Calculated properties

CePt2B in P6222, hexagonal / DFT-r2SCAN / plasma frequency ωp: 2.26 eV / √⟨v_F²⟩: 3.15 ×10⁵ m/s / ρ·λ: 34.0 ×10⁻¹⁶ Ω m² / smallest principal plasma frequency: 1.90 eV / maximum plasma frequency: 2.86 eV / ρλ along the most favorable axis: 22.6 ×10⁻¹⁶ Ω m²
BaSrNI in R-3m, rhombohedral / r²SCAN+rVV10 / effective mass of electrons in the (001) plane: 0.50 mₑ / electron effective mass me* along the c direction: 0.67 mₑ
Fr3PdH5 in P4/mbm, tetragonal / DFT-r2SCAN / Pugh's ductility index (B/G): 2.93 / longitudinal sound velocity: 1.82 km/s / transverse elastic wave velocity vt: 0.88 km/s / Debye velocity: 0.99 km/s / Debye temperature θD: 101 K / amorphous limit of the lattice thermal conductivity: 0.23 W/(m K)
BaV7O9 in P4/mmm / r²SCAN+U / K0: 166 GPa